Calculated properties

When Ag₂CdSnS₄ in I4̄2m is calculated with DFT-HSE06, the calculated minimum direct band gap is 1.399 eV.
We ran DFT-PBEsol on AlB₂N₃ in Imm2 (at 6 GPa) and found that its calculated minimum direct band gap is 3.102 eV.